Formula  Space group  Functional  Volume [Å³/atom]
I₂Cl  C2  HSE06+D3(BJ)  36.4
AgIr₇  P4/mmm  SevenNet-0 (machine-learned potential)  15.1
VMo  Pm3̄m  MS-PBEl  14.3
ordered ZrS₁.₅Se₀.₅  C2/m  r²SCAN+D3(BJ)  24.1